First-principles data

amorphous Al2O3 with 7.2 OH per nm², reaction O-H* + MoO2Cl2 → O-MoO2Cl* + HCl at a full inhibitor layer of (dimethylamino)dimethyl(3,3,3-trifluoropropyl)silane (bound by SiMe2(C2H4CF3)(NMe2) + H* → SiC5H10F3* + C2H7N; 1.8 per nm²), less one molecule per cell,, 1.11 nm² cell by ωB97M-V//r2SCAN+rVV10 (remark: not checked against measurements; one patch of a glass that a learned potential made; the slab has a lower form) -> transition-state energy (relative to the separated reactants) -0.48 eV, activation barrier (from the adsorbed state) 0.97 eV, reaction energy (from the separated reactants to the adsorbed products) -0.86 eV, reaction energy (from the separated reactants to the separated products) -0.70 eV
clean TiN(100) surface, reaction Co(CO)3(NO) → Co(CO)2(NO)* + CO*, 1.16 nm² cell by r2SCAN+rVV10 (remark: this method missed its lab check on barriers; from a constrained structure, not a true saddle; its electronic state is in doubt) -> transition-state energy (relative to the separated reactants) -1.69 eV
non-crystalline HfO2 with 6.7 surface OH groups per square nanometer, reaction [C8H17O3P]H* + Hf(NMe2)4 → [C8H17O3P]Hf(NMe2)3* + HNMe2 (Hf(NMe2)4 = tetrakis(dimethylamido)hafnium) at a full inhibitor layer of octylphosphonic acid (bound by OctPO3H2 + OH* → PC8H17O3* + H* + H2O; 5.0 per nm²), 1.19 nm² cell by r2SCAN+rVV10 (remark: not checked against measurements; from a constrained structure, not a true saddle; one patch of a glass that a learned potential made; the reference layer relaxed to a lower form) -> transition-state energy (relative to the separated reactants) 6.38 eV, activation barrier (from the adsorbed state) 6.98 eV
non-crystalline SiO2 with 4.1 surface OH groups per square nanometer, reaction O-H* + Ru(EtCp)2 → O-Ru(EtCp)* + EtCpH (Ru(EtCp)2 = bis(ethylcyclopentadienyl)ruthenium) at a full inhibitor layer of phenylphosphonic acid (bound by PhPO3H2 + OH* → PC6H6O3* + H2O; 3.4 per nm²), 1.45 nm² cell by r2SCAN+rVV10 (remark: not checked against measurements; a structure isn't fully relaxed; from a constrained structure, not a true saddle; one patch of a glass that a learned potential made; the slab has a lower form) -> transition-state energy (relative to the separated reactants) 9.50 eV, activation barrier (from the adsorbed state) 10.19 eV
bare TaN(100) (cubic, distorted), reaction [C2H3O2]* + Ta(NMe2)5 → NMe2* + [C2H3O2]Ta(NMe2)4* (Ta(NMe2)5 = pentakis(dimethylamido)tantalum) at a full inhibitor layer of acetic acid (bound by AcOH → C2H3O2* + ½ H2; 5.2 per nm²), 1.54 nm² cell by r2SCAN+rVV10 (remark: not checked against measurements; a structure isn't fully relaxed; from a constrained structure, not a true saddle; the ideal slab's distortion is peculiar to this cell) -> transition-state energy (relative to the separated reactants) 3.43 eV
bare Ru(0001), reaction Al(iBu)3 → Al(iBu)2* + iBu* (Al(iBu)3 = triisobutylaluminium) at a full inhibitor layer of butanethiol (bound by BuSH → C4H9S* + ½ H2; 5.7 per nm²), less one molecule per cell,, 1.57 nm² cell by r2SCAN+rVV10 (remark: not checked against measurements; from a constrained structure, not a true saddle) -> transition-state energy (relative to the separated reactants) 3.20 eV, activation barrier (from the adsorbed state) 3.99 eV
Si(100)-(2×1), with one OH and one H on each dimer, and every OH on the same side of the row, reaction Si-H* + Ru(tmm)(CO)3 → Si-Ru(CO)3(tmm·H)* (Ru(tmm)(CO)3 = tricarbonyl(trimethylenemethane)ruthenium) at a full inhibitor layer of (dimethylamino)trimethylsilane (bound by SiMe3(NMe2) + H* → SiC3H9* + C2H7N; 3.4 per nm²), less one molecule per cell,, 1.18 nm² cell by r2SCAN+rVV10 (remark: not checked against measurements) -> transition-state energy (relative to the separated reactants) 2.25 eV, activation barrier (from the adsorbed state) 3.01 eV, shift of the transition-state energy by the inhibitor (inhibited less uninhibited surface, each at its best site) 1.16 eV, reaction energy (from the separated reactants to the adsorbed products) 0.82 eV
Si0.5Ge0.5(100) with OH on the Si end and H on the Ge end of each dimer, placed on alternate sides of the row, reaction Ru(tmm)(CO)3 → Ru(tmm)(CO)2* + CO (Ru(tmm)(CO)3 = tricarbonyl(trimethylenemethane)ruthenium) at a full inhibitor layer of (dimethylamino)trimethylsilane (bound by SiMe3(NMe2) + H* → SiC3H9* + C2H7N; 3.3 per nm²), 1.22 nm² cell by r2SCAN+rVV10 (remark: not checked against measurements; from a constrained structure, not a true saddle; one random arrangement of the alloy) -> transition-state energy (relative to the separated reactants) 5.77 eV, activation barrier (from the adsorbed state) 6.25 eV, shift of the transition-state energy by the inhibitor (inhibited less uninhibited surface, each at its best site) 4.71 eV
amorphous MoO3 with 4.1 OH per nm² (a model of molybdenum's native oxide), reaction Ru(tmm)(CO)3 → Ru(tmm)(CO)2* + CO (Ru(tmm)(CO)3 = tricarbonyl(trimethylenemethane)ruthenium) at a full inhibitor layer of ethanol (bound by EtOH + OH* → C2H5O* + H2O; 3.4 per nm²), 1.46 nm² cell by HSE06-D3(BJ)//r2SCAN+rVV10 (remark: not checked against measurements; from a constrained structure, not a true saddle; one patch of a glass that a learned potential made) -> transition-state energy (relative to the separated reactants) 1.23 eV, activation barrier (from the adsorbed state) 1.99 eV, shift of the transition-state energy by the inhibitor (inhibited less uninhibited surface, each at its best site) 0.20 eV
Mo (110), bare, reaction [C6H13S]* + MoO2Cl2 → Cl* + [C6H13S]MoO2Cl* at a full inhibitor layer of hexanethiol (bound by HexSH → C6H13S* + ½ H2; 5.9 per nm²), less one molecule per cell,, 1.54 nm² cell by optB88-vdW//r2SCAN+rVV10 (remark: not checked against measurements; the reference layer relaxed to a lower form; the top may be a constrained point on the way into the layer) -> transition-state energy (relative to the separated reactants) 0.18 eV
W (110), bare, reaction Mo(PhEt)2 → C16H19Mo* + H* (by C-H scission; Mo(PhEt)2 = bis(ethylbenzene)molybdenum) at a full inhibitor layer of aniline (bound by aniline → C6H6N* + ½ H2; 2.7 per nm²), 1.48 nm² cell by rev-vdW-DF2//r2SCAN+rVV10 (remark: not checked against measurements; a structure isn't fully relaxed) -> transition-state energy (relative to the separated reactants) 0.42 eV, shift of the transition-state energy by the inhibitor (inhibited less uninhibited surface, each at its best site) 3.67 eV, reaction energy (from the separated reactants to the adsorbed products) -0.54 eV
amorphous Si3N4, surface groups: 4.3 NH2/nm² + 4.3 NH/nm², reaction N-H* + HfCl4 → N-HfCl3* + HCl at a full inhibitor layer of phenol (bound by phenol → C6H5O* + H*; 1.7 per nm²), 1.16 nm² cell by ωB97M-V//r2SCAN+rVV10 (remark: not checked against measurements; its edge-sharing tetrahedra may be unusually reactive; one patch of a glass that a learned potential made; the slab has a lower form) -> transition-state energy (relative to the separated reactants) -1.54 eV, activation barrier (from the adsorbed state) 0.56 eV, shift of the transition-state energy by the inhibitor (inhibited less uninhibited surface, each at its best site) -0.21 eV, reaction energy (from the separated reactants to the adsorbed products) -2.16 eV, reaction energy (from the separated reactants to the separated products) -1.17 eV
Cu (111), bare, reaction Ru(EtCp)(dmpd) → C14H19Ru* + H* (by C-H scission; Ru(EtCp)(dmpd) = (2,4-dimethylpentadienyl)(ethylcyclopentadienyl)ruthenium) at a full inhibitor layer of butanethiol (bound by BuSH → C4H9S* + ½ H2; 6.1 per nm²), 1.48 nm² cell by optB88-vdW//r2SCAN+rVV10 (remark: not checked against measurements; a surface atom is drawn up, over an unknown barrier; from a constrained structure, not a true saddle; includes a rearrangement of the surface; the inhibitors move aside, over an unknown barrier) -> transition-state energy (relative to the separated reactants) 3.27 eV, activation barrier (from the adsorbed state) 3.87 eV, shift of the transition-state energy by the inhibitor (inhibited less uninhibited surface, each at its best site) 3.09 eV
GaN(0001), with OH on three in four of the top Ga atoms and H2O on the rest, reaction MoF6 → MoF5* + F*, 1.05 nm² cell by HSE06-D3(BJ)//r2SCAN+rVV10 (remark: r2SCAN+rVV10 missed its lab check on barriers; other bonds change too; the polar slab has an unscreened field; the saddle may be that of another motion; the slab has a lower form) -> transition-state energy (relative to the separated reactants) -0.34 eV
Pt (111), bare, reaction Hf(NMe2)4 → Hf(NMe2)3* + NMe2* (Hf(NMe2)4 = tetrakis(dimethylamido)hafnium) at a full inhibitor layer of butylphosphonic acid (bound by BuPO3H2 → PC4H10O3* + ½ H2; 4.8 per nm²), 1.67 nm² cell by r2SCAN+rVV10 (remark: not checked against measurements; a surface atom is drawn up, over an unknown barrier; from a constrained structure, not a true saddle; the inhibitors move aside, over an unknown barrier) -> transition-state energy (relative to the separated reactants) 2.58 eV, activation barrier (from the adsorbed state) 3.77 eV, shift of the transition-state energy by the inhibitor (inhibited less uninhibited surface, each at its best site) 5.96 eV
amorphous Si2N2O (1.7 NH2/nm², 3.4 OH/nm², 3.4 NH/nm²), reaction O-[C3H9Si]* + Ru(EtCp)2 → O-Ru(EtCp)* + [C3H9Si]EtCp (Ru(EtCp)2 = bis(ethylcyclopentadienyl)ruthenium) at a full inhibitor layer of (dimethylamino)trimethylsilane (bound by SiMe3(NMe2) + H* → SiC3H9* + C2H7N; 2.5 per nm²), less one molecule per cell,, 1.18 nm² cell by r2SCAN+rVV10 (remark: not checked against measurements; a higher saddle may lie on the way; from a constrained structure, not a true saddle; its edge-sharing tetrahedra may be unusually reactive; one patch of a glass that a learned potential made; the slab has a lower form) -> transition-state energy (relative to the separated reactants) 3.37 eV, activation barrier (from the adsorbed state) 4.15 eV